First-principles data

| Compound | Case | Functional | Remark | Result |
|---|---|---|---|---|
| Pt(111) with adsorbed CHCCHCHCHO | - | detailed balance with unit sticking on rev-vdW-DF2 | this method missed its lab check on binding energies | log10(k_des/s⁻¹) at 200 °C -14.4; log10(k_des/s⁻¹) at 300 °C -8.3; log10(k_des/s⁻¹) at 400 °C -4.1 |
| bare (110) surface of rutile SnO2 | reaction Sn(tfac)3* + Htfac(g) → Sn(tfac)4* + H* (on O) (tfac = trifluoroacetylacetonate) at a top Sn atom (originally bonded to 5 O), 1.29 nm² surface cell | rev-vdW-DF2//r2SCAN+rVV10 | not checked against measurements; a state may be metastable; crowded by its periodic images; sensitive to the slab's thickness | ΔE_rxn for the ligand-uptake step -0.65 eV |